DFT-r2SCAN predicts that Zn at the Σ13 (510)[001] symmetric tilt grain boundary in fcc Cu (solute at the most compressed Cu site of the GB, 1 atom per 0.98 nm²) (remark: this method missed its lab check) has a segregation energy relative to a substitutional site in bulk Cu (negative = favorable segregation) of 0.06 eV.